DFT results

Compound & System & Functional & Lowest Hirshfeld spin population on one isopropyl ligand & Highest Hirshfeld spin population on one isopropyl ligand \\
\hline
gaseous LaH(iPr)2⁺ & doublet, cation of: hydridodiisopropyllanthanum & ωB97X-D3(BJ) & 0.02 & 0.86 \\